Task: estimate the PET-OMat-S (machine-learned potential) result for neutral Li at an interstitial site (Li_{i}) in SnGeSb2Te5 (space group Cm, #8) (36-atom cell, from the pure elements).
Answer: defect formation enthalpy ΔHf -1.62 eV

Task: estimate the PET-OMat-S (machine-learned potential) result for a neutral Zr vacancy defect (VZr) in ZrSnS2Te2 (space group P3m1, #156) (24-atom cell, from the pure elements) (remark: doubtful: it includes the strain energy of another functional's geometry).
Answer: defect formation enthalpy ΔHf 4.46 eV

Task: estimate the PET-MAD-S 1.6 (machine-learned potential) result for neutral antisite Bi on the Ga sublattice (BiGa) (site 2 of 2) in InGa2Bi3 (space group P3m1, #156) (24-atom cell, from the pure elements).
Answer: defect formation enthalpy ΔHf 0.67 eV

Task: estimate the PBE+rVV10L result for a neutral O vacancy defect (VO) (next to 3 In and 1 Zn) in InScZnO4 (space group R3m, #160) (28-atom cell, from the pure elements) (remark: doubtful: it includes the strain energy of another functional's geometry).
Answer: defect formation enthalpy ΔHf 3.92 eV

Task: estimate the PBEsol result for a neutral Sn-on-Mg antisite in Mg3Sn (space group P63/mmc) (24-atom cell, Sn-rich).
Answer: defect formation enthalpy ΔHf -0.21 eV

Q: What does revPBE+D3(BJ) give for a neutral Si vacancy defect (VSi) in a sheet of HgSiCSe (under +1.5% of biaxial strain in its plane, 36-atom cell, from the pure elements) (remark: doubtful: it includes the strain energy of another functional's geometry)?
A: The defect formation enthalpy ΔHf is 0.38 eV.

Task: estimate the PBEsol result for a neutral native Ni interstitial (Ni_{i}) in IrPtNi2Si4 (space group Pm, #6) (32-atom cell, from the pure elements).
Answer: defect formation enthalpy ΔHf 0.43 eV

Task: estimate the optB86b-vdW result for neutral antisite Ti on the Cu sublattice (TiCu) in TiNiCu (space group I4mm, #107) (27-atom cell, from the pure elements) (remark: doubtful: it includes the strain energy of another functional's geometry).
Answer: defect formation enthalpy ΔHf 1.31 eV

Q: What does PBE+D3 give for a neutral O vacancy defect (VO) in disilicon dinitride oxide (Si2N2O) (space group Cmc21, #36) (30-atom cell, from the pure elements) (remark: doubtful: it includes the strain energy of another functional's geometry)?
A: The defect formation enthalpy ΔHf is 5.67 eV.

Q: What does PBEsol give for a neutral Hf vacancy defect (VHf) in HfZr3 (space group P-6m2, #187) (36-atom cell, Zr-rich)?
A: The defect formation enthalpy ΔHf is 2.33 eV.

Task: estimate the vdW-DF result for neutral Cu at an interstitial site (Cu_{i}) in InGaAl4N6 (space group Cm, #8) (36-atom cell, from the pure elements) (remark: doubtful: it includes the strain energy of another functional's geometry).
Answer: defect formation enthalpy ΔHf 7.07 eV

Q: What does PET-MAD-S 1.6 (machine-learned potential) give for a neutral N vacancy defect (VN) (next to 4 Hf, 1 Nb and 1 Zr) in Hf2ZrNbN4 (space group Cmmm, #65) (32-atom cell, from the pure elements)?
A: The defect formation enthalpy ΔHf is 2.68 eV.